{"formula": "CsCl-type KH", "sg": "Pm-3m", "case": "+2.4% biaxial strain in the (001) plane, other dimensions held", "xc": "LDA", "softest optical mode frequency at q = 0 (negative if unstable) [cm^-1]": 435.2, "ε_∞ (isotropic average)": 3.364, "directionally averaged long-wavelength refractive index": 1.834, "refractive index difference n_e − n_o": -0.009, "measured": "unstrained KH (Fm-3m): refractive index = 1.453 (at 589 nm, 298 K)"}
{"formula": "zinc-blende cadmium telluride", "sg": "F-43m", "case": "under uniaxial strain of +3% in the [110] direction", "xc": "r2SCAN", "softest optical mode frequency at q = 0 (negative if unstable) [cm^-1]": 132.0}
{"formula": "CuSnAs2", "sg": "I-42d", "xc": "r2SCAN", "softest optical mode frequency at q = 0 (negative if unstable) [cm^-1]": 69.68}
{"formula": "HfGeN2O", "sg": "I4mm", "xc": "PBEsol", "softest optical mode frequency at q = 0 (negative if unstable) [cm^-1]": 144.7}
{"formula": "CaCu2SiO4", "sg": "I-42m", "xc": "r2SCAN", "softest optical mode frequency at q = 0 (negative if unstable) [cm^-1]": -52.84}
{"formula": "tau-MnAl", "sg": "P4/mmm", "case": "-2.4% biaxial strain in the (110) plane, other dimensions held", "xc": "HSE03", "remark": "doubtful", "softest optical mode frequency at q = 0 (negative if unstable) [cm^-1]": 260.1}
{"formula": "calcium peroxide", "sg": "C2/c", "case": "under uniaxial strain of +3% in the [010] direction", "xc": "r2SCAN+D4", "softest optical mode frequency at q = 0 (negative if unstable) [cm^-1]": 173.7, "ε_∞ (isotropic average)": 3.203, "directionally averaged long-wavelength refractive index": 1.790, "measured": "unstrained CaO2 (tetragonal, I4/mmm): refractive index = 1.895 (at 589 nm)"}
{"formula": "trichloroborane", "sg": "P63/m", "case": "under 2 GPa pressure", "xc": "r2SCAN+D3(BJ)", "softest optical mode frequency at q = 0 (negative if unstable) [cm^-1]": 62.75}
{"formula": "akimotoite (magnesium metasilicate)", "xc": "rigid-ion Morse (force field)", "softest optical mode frequency at q = 0 (negative if unstable) [cm^-1]": 194.7}
{"formula": "YSc3O8", "sg": "Cm", "case": "(010) plane strained biaxially by -0.8%", "xc": "r2SCAN", "softest optical mode frequency at q = 0 (negative if unstable) [cm^-1]": 154.8, "ε_∞ (isotropic average)": 4.333, "directionally averaged long-wavelength refractive index": 2.082}
{"formula": "Ir3In2Al", "sg": "P4/mmm", "xc": "PBEsol", "softest optical mode frequency at q = 0 (negative if unstable) [cm^-1]": 63.02}
{"formula": "ilmenite-type LN", "sg": "R-3", "xc": "r2SCAN", "softest optical mode frequency at q = 0 (negative if unstable) [cm^-1]": 173.8}